- lithium niobite (LiNbO2), biaxial ε∥ = -2%, (10-10) plane: SOGGA (remark: without LO-TO splitting) ω_max(Γ) 726 cm-1
- YZn3Ni2 [Cmmm]: DFT-r2SCAN (remark: without LO-TO splitting) ω_max(Γ) 277 cm-1
- ordered ZnSe0.5Te0.5 [Pmc21]: PET-OMat-S (machine-learned potential) (remark: without LO-TO splitting) ω_max(Γ) 197 cm-1
- Ca4Sn2SeO7 [Pm]: DFT-PBEsol (remark: without LO-TO splitting) ω_max(Γ) 585 cm-1
- Ce2N2S [P-3m1]: DFT-PBEsol (remark: without LO-TO splitting) ω_max(Γ) 472 cm-1
- Sc4PSe3 [Pm-3m]: DFT-r2SCAN (remark: without LO-TO splitting) ω_max(Γ) 284 cm-1
- chalcopyrite silver gallium telluride, biaxial ε∥ = +3%, (110) plane: DFT-PBEsol (remark: without LO-TO splitting) ω_max(Γ) 192 cm-1
- La3Y3InGa2Ge3 [C2], biaxial ε∥ = +3%, (001) plane: DFT-PBEsol (remark: without LO-TO splitting) ω_max(Γ) 182 cm-1
- Sn3GeO4 [Pm]: rVV10 (remark: without LO-TO splitting) ω_max(Γ) 577 cm-1
- ScIn3GaN5 [R3m], -0.75% biaxial strain in the (0001) plane: DFT-r2SCAN (remark: without LO-TO splitting) ω_max(Γ) 694 cm-1
- TeI3 [Cm]: PET-MAD-S 1.6+D3(BJ) (machine-learned potential) (remark: without LO-TO splitting) ω_max(Γ) 184 cm-1
- AsOBr [P4/nmm]: SevenNet-0+D3(BJ) (machine-learned potential) (remark: without LO-TO splitting) ω_max(Γ) 490 cm-1
- yttrium sulfide (Y2S3) [P-3m1]: DFT (LDA) (remark: without LO-TO splitting) ω_max(Γ) 323 cm-1
- TiNb5In2 [I4/mmm]: DFT-PBEsol (remark: without LO-TO splitting) ω_max(Γ) 249 cm-1
- Ti2Cu3 [C2/m], constrained to the Ti2Pd3 lattice: DFT-PBEsol (remark: without LO-TO splitting) ω_max(Γ) 239 cm-1
- CdLa2VO6 [R-3], constrained to the MgLa2VO6 lattice: DFT-r2SCAN (remark: without LO-TO splitting) ω_max(Γ) 805 cm-1